Calculated properties

Q: What does DFT-PBE give for Hf3ZrN2 (space group #38) (-3% biaxial strain in the (001) plane)?
A: The volume is 15.1 Å³ per atom.